First-principles data

## diamond-cubic Ge in Fd-3m, C on Ge's site next to N on Ge's site, at the measured lattice, charge 0, C3v symmetry
hybrid DFT (HSE06) results
remark: the cell may be too small
C–Ge separation averaged over 3 neighbours of the defect's carbon atom (64-site supercell, single-k-point sampling): 1.989 Å
N–Ge separation averaged over 3 neighbours of the defect's nitrogen atom (64-site supercell, single-k-point sampling): 1.945 Å